Computed values

Rb2LuScS4 (space group P-3m1) was studied in r²SCAN+rVV10, where its computed band gap equals 2.23 eV.
orthorhombic LiBaAs₂ (space group Pnma) was studied in HSE06, where its computed band gap equals 0.00 eV.
Within HSE06, orthorhombic Li₂PaSe₃ (space group Immm) is found to have a computed band gap of 1.99 eV.
tetragonal RbK₃O₂ (space group P4̄m2) was studied in HSE06, where its computed band gap equals 2.92 eV.
monoclinic BaLaGaO₄ (space group P2₁/m) was studied in HSE06, where its computed band gap equals 5.19 eV.
Cs2RbSrF5 (space group Immm) was studied in HSE06, where its computed band gap equals 7.14 eV.
Within r²SCAN+U, orthorhombic Ni₂PaRuO₈ (space group Cmmm) is found to have a computed band gap of 0.00 eV.
Within r²SCAN, tetragonal TiTaMn₂Ir₂Al₂ (space group P4̄m2) is found to have a computed band gap of 0.00 eV.
Within HSE06, monoclinic NiTi₂O₅ (space group C2/c) is found to have a computed band gap of 3.73 eV.
Within HSE06, triclinic ReClF₃ (space group P1̄) is found to have a computed band gap of 2.53 eV.
Within r²SCAN, orthorhombic Sr₂Ru₂Rh₃B₄ (space group Fmmm) is found to have a computed band gap of 0.00 eV.
Within HSE06, rhombohedral NaV₃Cl₈ (space group R3̄m) is found to have a computed band gap of 0.00 eV.
monoclinic Sr₂Ti₃O₈ (space group C2/m) was studied in HSE06, where its computed band gap equals 4.49 eV.
Within r²SCAN+rVV10, triclinic C₁₀H₁₄LiN₅O₃ (space group P1̄) is found to have a computed band gap of 3.79 eV.
When Ru2Ge3 (P-4c2) is measured, the band gap is 0.34 eV (tetragonal high-temperature phase, high-temperature phase, gap derived from resistivity, resistivity vs temperature). Within HSE06, tetragonal Ru₂Ge₃ is found to have a computed band gap of 0.78 eV.
orthorhombic Ba₅Si₆ (space group Cmmm) was studied in r²SCAN, where its computed band gap equals 0.00 eV.
monoclinic Ba₇Au₄O (space group C2/m) was studied in HSE06, where its computed band gap equals 0.00 eV.
Within r²SCAN, NbPt6In (space group P4/mmm) is found to have a computed band gap of 0.00 eV.
Within HSE06, rhombohedral Rb₃Dy₃US₈ (space group R3̄m) (remark: 4f levels left out) is found to have a computed band gap of 2.73 eV.
rhombohedral Ca₃CoScO₆ (space group R3̄c) was studied in GW (G0W0@r²SCAN), where its computed band gap equals 3.73 eV.
orthorhombic LaOF (space group Pnma) was studied in r²SCAN, where its computed band gap equals 5.17 eV.
Within HSE06, tetragonal ErOBr (space group P4/nmm) (remark: 4f levels left out) is found to have a computed band gap of 5.58 eV.
CaReO4Cl·2H2O (space group Cmcm) was studied in HSE06, where its computed band gap equals 4.59 eV.
monoclinic Cu₂ScTe₃ (space group C2/m) was studied in HSE06, where its computed band gap equals 0.00 eV.
Within HSE06, cubic K₄CaPu₃O₁₂ (space group Im3̄m) is found to have a computed band gap of 2.10 eV.
Within HSE06, monoclinic Tl₃NdTm₂Se₆ (space group C2/m) (remark: 4f levels left out) is found to have a computed band gap of 1.70 eV.
Within HSE06, Rb2TiAt6 (space group Fm-3m) is found to have a computed band gap of 1.40 eV.
hexagonal GdUH₂I₄ (space group P6̄m2) was studied in r²SCAN+rVV10, where its computed band gap equals 0.48 eV.
Within r²SCAN, hexagonal Zr₂Nb₃Ru (space group P6₃/mmc) is found to have a computed band gap of 0.00 eV.
Within GW (G0W0@r²SCAN), orthorhombic Na₂Pd₃O₄ (space group Immm) is found to have a computed band gap of 1.47 eV.
rhombohedral Rb₂CrMoN₄ (space group R3) was studied in HSE06, where its computed band gap equals 1.12 eV.
Within r²SCAN, triclinic Ni₅Pt₆ (space group P1) is found to have a computed band gap of 0.00 eV.